SnGe5S4Se8, sheet / GGA-PBEsol (remark: doubtful: the reference from which the result counts may be unsound) / mixing energy relative to isostructural Sn3S2Se4 and Ge3S2Se4 sheets 7.700 meV per atom